First-principles data

[r2SCAN] Pt1 Si1 Ti1 [F4̄3m, cubic]: frequency of the strongest IR mode = 256 cm^-1, IIR of the strongest band = 1034 km/mol, total intensity of the IR-active modes = 1035 km/mol, max. polar LO freq. = 295 cm^-1
[r2SCAN+rVV10 and r2SCAN] In2 Te6 Zn3 [R3, rhombohedral]: frequency of the strongest IR mode = 169 cm^-1, IIR of the strongest band = 414 km/mol, total intensity of the IR-active modes = 1445 km/mol, max. polar LO freq. = 206 cm^-1
[r2SCAN] CuPt-ordered InGaP₂: frequency of the strongest IR mode = 313 cm^-1, IIR of the strongest band = 646 km/mol, total intensity of the IR-active modes = 1471 km/mol, max. polar LO freq. = 380 cm^-1 [measured: Ga0.5In0.5P (R3m): zone-centre LO phonon = 380 cm⁻¹ (film, GaP-like LO mode, spontaneously ordered alloy, approximate, Raman scattering)]
[r2SCAN] Ba1 F7 V1 [P2₁/m, monoclinic]: frequency of the strongest IR mode = 508 cm^-1, IIR of the strongest band = 756 km/mol, total intensity of the IR-active modes = 3087 km/mol, max. polar LO freq. = 716 cm^-1
[r2SCAN+rVV10 and r2SCAN] BiInSe2 [R3m]: frequency of the strongest IR mode = 77 cm^-1, IIR of the strongest band = 1328 km/mol, total intensity of the IR-active modes = 1947 km/mol, max. polar LO freq. = 165 cm^-1
[r2SCAN] La2 O12 W3 [C2/c, monoclinic]: frequency of the strongest IR mode = 637 cm^-1, IIR of the strongest band = 3415 km/mol, total intensity of the IR-active modes = 14627 km/mol, max. polar LO freq. = 975 cm^-1
[r2SCAN+U and HSE06] rock-salt MnO: frequency of the strongest IR mode = 256 cm^-1, IIR of the strongest band = 1375 km/mol, total intensity of the IR-active modes = 1375 km/mol, max. polar LO freq. = 543 cm^-1 [measured: zone-centre LO phonon = 552 cm⁻¹ (infrared reflectivity oscillator fit)]
[r2SCAN] Nb1 O4 Sn1 [Cm, monoclinic]: frequency of the strongest IR mode = 497 cm^-1, IIR of the strongest band = 1478 km/mol, total intensity of the IR-active modes = 10228 km/mol, max. polar LO freq. = 863 cm^-1